DFT results

With r²SCAN+rVV10, we obtain for a Ru dopant on a Si site (Ru_Si) in sinoite (disilicon dinitride oxide) (6.25% Ru-doped) (remark: doubtful) a calculated largest energy gap near the Fermi level of 1.842 eV.
With PET-MAD-S 1.6 (machine-learned potential), we obtain for tetragonal CaRuAsF (P4/nmm, tetragonal) (remark: without LO-TO splitting) a highest Γ-point phonon frequency of 297 cm-1.
With DFT (r2SCAN), we obtain for a Bi dopant on a Ta site (Bi_Ta) in monoclinic ZrTi2TaN4 (P2/m, monoclinic) (1 in every 4 substituted) a mean density of states in a window of roughly ±0.4 eV centred on EF of 0.396 states/eV per atom.
Calculations on an atomically thin sheet of gallium selenide with WC yield an ionization potential (IP) of 5.57 eV.
With DFT (r2SCAN), we obtain for a Cl dopant on a F site (Cl_F) in cubic Fr2CuF6 (Fm-3m, cubic) (1 in every 24 substituted) a mean separation between the doped site and its nearest neighbour (NN) of 2.170 angstrom and a per-atom volume change ΔV/V0 of 1.415 %.
Calculations on MnFe4Ge3 (Im-3m) with PBEsol+DMFT yield a maximum long-time d-shell magnetic moment in the paramagnetic phase of 2.880 Bohr magnetons and an instantaneous d-shell moment (maximum over sites) of 3.167 Bohr magnetons.
With r²SCAN+rVV10, we obtain for the neutral Ga self-interstitial (Ga_i) in triclinic ZnGa2SSe3 (P1, triclinic) (35-atom cell, chemical potentials of the pure elements) a formation enthalpy of 2.78 eV.
With hybrid DFT (HSE06), we obtain for the (101) surface of tetragonal Nb5W4Mo (P4/mmm, tetragonal) (6.3 Å slab) a calculated energy band gap of 0.00 eV.